Calculated properties

Within r2SCAN, Co3 Ir2 Ni2 in C2/m, monoclinic is found to have a nearest neighbours (Co–Ir) of 2.52 Å, a nearest neighbours (Co–Ni) of 2.52 Å and a nearest neighbours (Co–Co) of 2.54 Å.